HSE predicts that Ta in an interstitial position in trigonal Te [P3_121, no. 152] (remark: an unsure finite-size correction; a lower state may be missing; spin-orbit coupling matters here, and is left out; less sure for a partly filled d or f shell; a charge may not be stable; this method missed its lab check) has a transition level below conduction band (+3/+2) of 0.51 eV, a transition level above valence band (0/-1) of 0.53 eV and a transition level below conduction band (0/-1) of 0.09 eV.
HSE predicts that H in an interstitial position in tetragonal PbTiO3 [P4mm, no. 99] (remark: a lower state may be missing; a charge may not be stable; the host's gap is unsure) has a transition level below conduction band (+1/0) of 0.34 eV and a transition level below conduction band (0/-1) of 0.13 eV.
dielectric-dependent range-separated hybrid r2SCAN gives Y on B's site in free-standing monolayer h-BN (remark: the conduction band edge is a weakly bound state; such values missed their lab check) a transition level below conduction band (+1/0) of 7.05 eV.
r²SCAN gives H interstitial in amorphous In-W-O (In:W = 14:1) (mean over sites) (remark: a learned potential made the glass; not checked against measurements; the RPA puts such levels lower in energy; single trapped electrons weren't searched, and may be lower in hybrids; some of its traps are shallow in r2SCAN, and may ionise in a larger cell) a transition level below conduction band (+1/-1) of -0.97 eV and a transition level below conduction band (+1/-1, after any downhill hop at each charge) of -0.99 eV.
HISS predicts that H interstitial in amorphous In-Ti-O (In:Ti = 5:1) (mean over sites) (remark: a learned potential made the glass; not checked against measurements; single trapped electrons weren't searched, and may be lower in hybrids) has a transition level below conduction band (+1/-1, counting only the hydride at -1) of -0.57 eV.